DFT results

Bi1 C1 Y3 [No. 194] by DFT (PBEsol) → elastic constant C33 109.1 GPa, elastic constant C44 6.86 GPa, Poisson's ratio (Hill average) 0.325
Nb2 O8 Ti1 V1 [No. 44], oxygen-site fluorine (site 1 of 4), 1/24 substitution by r2SCAN+rVV10 → density of states within about 0.4 eV of the Fermi level 0.310 states/eV per atom, spin polarisation near the Fermi level 65.55 %, net spin moment of the cell 9.992 μB, largest spin moment on one atom 1.950 μB
Ge2 Mg2 S3 Te1 [No. 8] by M11-L → median energy of the optical transitions 4.405 eV
Ti2 W1 [No. 11], (010)-oriented surface, 11.2 Å thin film by N12 → work function 4.0 eV
Au1 Mo1 Ti2 [No. 123] by hybrid DFT (HSE06) → calculated band gap 0.0 eV
Cd2 Pb2 Se5 Sn1 [No. 166] by PET-OMAD-S (machine-learned potential) → shear modulus (Hill average) 21.01 GPa, Young's modulus (Hill average) 55.98 GPa, elastic constant C11 80.89 GPa, elastic constant C12 39.60 GPa, elastic constant C13 46.07 GPa, elastic constant C33 74.98 GPa
Mg2SiO4 [Fd-3m], Ir substituting for Si, 1 in 4 by DFT (LDA) (remark: doubtful: it includes the strain energy of another functional's geometry) → substitution energy 10.3 eV
F1 H1 Mg1 O1 [No. 62], oxygen-site nitrogen, 1/8 substitution by hybrid DFT (HSE06) → calculated widest gap near the Fermi level 2.892 eV, calculated gap between filled and empty levels 2.892 eV, net spin moment of the cell 1 μB, largest spin moment on one atom 0.588 μB